Computed values

| Crystal | Symmetry | System | Functional | Remark | Isotropic ²⁹Si hyperfine coupling a [MHz] | Axial ²⁹Si hyperfine coupling b (A∥ = a + 2b) [MHz] |
|---|---|---|---|---|---|---|
| diamond cubic Si | Fd-3m | Au on Si's site next to interstitial F, charge 0, spin 1, about Cs symmetry, nucleus: Si with 4 Si at 2.34 to 2.36 Å, 3.74 Å from the atom with the most spin | DD-PBE0 on HSE06 geometries | the ground state is unsure; the isotropic part lacks core polarization | -16.8 | -2.63 |